Computed values

| Formula | Space group | System | Functional | Result |
|---|---|---|---|---|
| MoTi<sub>3</sub>CN<sub>3</sub> | Amm2 | biaxially strained by -2% in the (001) plane | DFT (PBEsol) | cell parameter a 2.935 Å; b 5.878 Å; c-axis lattice parameter 8.616 Å; density 6.560 g/cm3; ⟨d<sub>NN</sub>⟩ 2.053 Å; minimum first-shell distance around Mo 2.072 Å |
| Ga<sub>3</sub>PSb<sub>2</sub> | Imm2 | biaxially strained by -3.6% in the (010) plane | r2SCAN meta-GGA | cell parameter a 4.027 Å; b 12.79 Å; c-axis lattice parameter 5.680 Å; density 5.490 g/cm3; ⟨d<sub>NN</sub>⟩ 2.424 Å; minimum first-shell distance around Ga 2.345 Å |
| SnGe<sub>2</sub>Se<sub>2</sub>Te | P3m1 | under uniaxial strain of +0.75% in the [11-20] direction | DFT (PBE) | cell parameter a 4.149 Å; c-axis lattice parameter 10.68 Å; density 5.708 g/cm3; ⟨d<sub>NN</sub>⟩ 2.796 Å; minimum first-shell distance around Te 2.838 Å; maximum first-shell Te–neighbour separation r<sub>max</sub> 2.850 Å |
| Ru2CoNi2Si10 | R3m | at 4 GPa | r2SCAN meta-GGA | cell parameter a 3.788 Å; c-axis lattice parameter 48.15 Å; density 5.489 g/cm3; ⟨d<sub>NN</sub>⟩ 2.307 Å; minimum first-shell distance around Co 2.241 Å; maximum first-shell Co–neighbour separation r<sub>max</sub> 2.327 Å |
| Zn<sub>2</sub>HgCdTe<sub>4</sub> | I-4 | under uniaxial strain of +2.25% in the [110] direction | DFT (PBEsol) | cell parameter a 6.368 Å; c-axis lattice parameter 12.31 Å; density 6.348 g/cm3; ⟨d<sub>NN</sub>⟩ 2.679 Å; minimum first-shell distance around Zn 2.633 Å; maximum first-shell Zn–neighbour separation r<sub>max</sub> 2.646 Å |
| Hg<sub>5</sub>Se<sub>4</sub>Te | I-4m2 | under uniaxial strain of -2% in the [001] direction | DFT (PBEsol) | cell parameter a 4.450 Å; c-axis lattice parameter 30.13 Å; density 8.050 g/cm3; ⟨d<sub>NN</sub>⟩ 2.676 Å; minimum first-shell distance around Te 2.786 Å; maximum first-shell Te–neighbour separation r<sub>max</sub> 2.786 Å |
| WIrO4 | Cmmm | - | DFT-LDA | cell parameter a 6.483 Å; b 6.626 Å; c-axis lattice parameter 2.996 Å; density 11.36 g/cm3; ⟨d<sub>NN</sub>⟩ 1.953 Å; minimum first-shell distance around Ir 1.986 Å |
| VK<sub>2</sub>AsO<sub>6</sub> | Fm-3m | P = 9 GPa | DFT (PBE) | cell parameter a 7.503 Å; density 4.718 g/cm3; ⟨d<sub>NN</sub>⟩ 2.021 Å; average distance from the As site to its 6 nearest neighbors 1.858 Å |
| Pd<sub>2</sub>RuTiSi<sub>8</sub> | Cmmm | P = 12 GPa | DFT (PBEsol) | cell parameter a 6.755 Å; b 13.85 Å; c-axis lattice parameter 3.652 Å; density 5.702 g/cm3; ⟨d<sub>NN</sub>⟩ 2.445 Å; average distance from the Pd site to its 8 nearest neighbors 2.465 Å |
| HfSeTe | - | sheet | DFT (PBEsol) | cell parameter a 3.797 Å; ⟨d<sub>NN</sub>⟩ 2.721 Å; height difference Δz between the highest and lowest atoms 3.339 Å |
| Nb<sub>2</sub>NAsO | P2/m | P = 4 GPa | DFT (PBEsol) | cell parameter a 5.226 Å; b 2.858 Å; c-axis lattice parameter 6.367 Å; density 5.520 g/cm3; ⟨d<sub>NN</sub>⟩ 2.165 Å; minimum first-shell distance around N 2.033 Å |
| Al<sub>2</sub>ScBiO<sub>6</sub> | R3 | - | DFT (PBEsol) | cell parameter a 5.221 Å; c-axis lattice parameter 13.18 Å; density 6.464 g/cm3; ⟨d<sub>NN</sub>⟩ 1.954 Å |